With r2SCAN meta-GGA, we obtain for SnNiCu2 [P4/nmm] a bulk modulus B of 145 GPa.

With MACE-MPA-0 (machine-learned potential), we obtain for Ag2Rh4HfSi [P4/mmm] (on the lattice of HfRh4Zn2Si) a bulk modulus B of 284 GPa.

With CHGNet 0.3.0 (machine-learned potential), we obtain for potassium lutetium sulfide (KLuS2) [P6_3/mmc] a bulk modulus B of 40 GPa.

Calculations on CoHf2Si2 [C2/m] with SevenNet-0 (machine-learned potential) yield a bulk modulus B of 169 GPa.

With DFT (PBEsol), we obtain for Ga4NiCo2Y [R-3m] a bulk modulus B of 124 GPa.

With DFT (PBEsol), we obtain for Pt2Nb3Hf3 [Pmm2] a bulk modulus B of 191 GPa.

Calculations on LiAg9 [P4/m] with SevenNet-0 (machine-learned potential) yield a bulk modulus B of 80 GPa.

Calculations on δ-tantalum nitride with DFT (PBEsol) yield a bulk modulus B of 359 GPa. Experiment gives TaN (phase not stated) a bulk modulus of 288 GPa.

Calculations on Au5Co4 [I4/mmm] with SevenNet-0 (machine-learned potential) yield a bulk modulus B of 112 GPa.

Calculations on BiTlKH [P3m1] (on the lattice of KInBiH) with DFT (PBEsol) yield a bulk modulus B of 20 GPa.

Calculations on Cs3SO4F [P-43m] with HSE06 hybrid DFT yield a bulk modulus B of 25 GPa.

With DFT (PBEsol), we obtain for CuPt5Si [P4/mmm] (on the lattice of Pt5AgSi) a bulk modulus B of 194 GPa.

With HSE06 hybrid DFT, we obtain for HfLi2K2S4 [C2/m] (on the lattice of K2Li2HfSe4) a bulk modulus B of 19 GPa.

With PET-OMat-S (machine-learned potential), we obtain for Ni3Mn2CoMo6 [P4mm] a bulk modulus B of 207 GPa.

Calculations on ZrTiCu [Cmmm] with HSE06 hybrid DFT yield a bulk modulus B of 116 GPa.

Calculations on Sc3Cu4 [I4/mmm] with DFT (PBEsol) yield a bulk modulus B of 92 GPa.

Calculations on palladium (Pd) with DFT (PBEsol) yield a bulk modulus B of 208 GPa. In experiments on it, the bulk modulus is 189 GPa (fcc, 293 K, adiabatic).

With PET-OMat-S (machine-learned potential), we obtain for Cu3Sr [R-3m] a bulk modulus B of 53 GPa.

With SevenNet-l3i5 (machine-learned potential), we obtain for BiSr2TlO5 [Immm] a bulk modulus B of 78 GPa.

With PET-MAD-S 1.6+D3(BJ) (machine-learned potential), we obtain for ordered MgS0.5Te0.5 [I-42d] a bulk modulus B of 47 GPa.

With GAM, we obtain for Pb3Si3N8 [P-6] a bulk modulus B of 94 GPa.

With PET-MAD-S 1.6 (machine-learned potential), we obtain for ZrHfCd2N4 [P2/m] a bulk modulus B of 186 GPa.

With DFT (PBEsol), we obtain for TaYGe [P4/nmm] a bulk modulus B of 116 GPa.

With PET-OMat-S (machine-learned potential), we obtain for Zn3Hg2STe4 [R3m] a bulk modulus B of 40 GPa.

With DFT (PBEsol), we obtain for ScMg2N [R-3m] a bulk modulus B of 62 GPa.

With MACE-MPA-0 (machine-learned potential), we obtain for SnZn2Co2Si [Amm2] a bulk modulus B of 120 GPa.

Calculations on Ti4InC2O [P-6m2] with DFT (PBEsol) yield a bulk modulus B of 177 GPa.

Calculations on GaIn4As3P2 [Imm2] with MACE-MPA-0 (machine-learned potential) yield a bulk modulus B of 71 GPa.

Calculations on Co4Nb4SiGe3 [P-43m] with PET-OMat-S (machine-learned potential) yield a bulk modulus B of 181 GPa.

With DFT (PBEsol), we obtain for BaLi2GeO4 [I-42m] a bulk modulus B of 84 GPa.

With MACE-MPA-0 (machine-learned potential), we obtain for Zr2FeIn3 [P63/mmc] (remark: not the ground state) a bulk modulus B of 87 GPa.

Calculations on Ba4Pt [Pm-3m] with r2SCAN meta-GGA yield a bulk modulus B of 18 GPa.